Calculated properties

compound; space group; theory; a* − b*
tetragonal NiCuGa₄; #123; r²SCAN; 23